According to PBEsol, a (100)-oriented surface of HgZnSeTe (space group Pmn2₁) (slab thickness = 8.5 Å) has an ionization energy of 5.22 eV.

At the PBEsol level, a (010)-oriented surface of Pb₃SnSe₂Te₂ (space group Cm) (slab thickness = 11.0 Å) shows an electron affinity χ of 4.08 eV.

At the HSE12s level, a (010)-oriented surface of Pt₄CuSn (space group C2/m) (slab thickness = 9.4 Å) shows a work function Φ of 5.25 eV.

According to HISS, a neutral Mg_As center (6-fold site) in MgRu₆As₄ (space group P6̄m2) (33-atom simulation cell) has a N(E) within ~0.4 eV of EF of 0.406 states/eV per atom.

At the HSE06 level, SrCaRu₂Pb₄O₁₂ (space group P1̄) shows a computed VBM–CBM gap of 0.00 eV.

At the r2SCAN level, an Au_Be center in Be₂Zn₂STe₃ (space group P4̄m2) (1 out of 8) shows a ΔE_sub of 1.55 eV.

According to r²SCAN+rVV10, La₄RuZn₂ (space group C2/m) has a formation energy of -0.28 eV/atom.

According to r2SCAN, Cd₆S₅Se (space group Pmmm) has a cell parameter a of 3.882 Å, a b lattice parameter of 5.496 Å and a cell length c of 11.65 Å.

At the PBEsol level, a N_O center in FrNbOBr₄ (space group C2) (1 out of 5) shows a computed largest eigenvalue gap in the neighborhood of the Fermi level of 1.553 eV and a computed highest occupied to lowest unoccupied eigenvalue gap of 0.076 eV.

At the PBEsol+D3(BJ) level, InGaAl₂Sb₄ (space group I4̄) shows a computed largest eigenvalue gap in the neighborhood of the Fermi level of 0.515 eV and a computed highest occupied to lowest unoccupied eigenvalue gap of 0.515 eV.

According to SOGGA11, SrCa₃Ru₂Ga₂ (space group Cm) has a N(E) within ~0.4 eV of EF of 0.676 states/eV per atom.

At the r²SCAN+rVV10 level, a 2D slab of Pb₂CdO₂I₂ shows an electron affinity χ of 2.93 eV.